Computed values

ZnGeAs2 (R3m), on the lattice of ZnSnAs2 by PBEsol (remark: doubtful) => electron-phonon resistivity at 300 K 66.2 uOhm cm
orthorhombic TaV$_2$Si$_6$ (C222) by r2SCAN => electron-phonon resistivity at 300 K 42.6 uOhm cm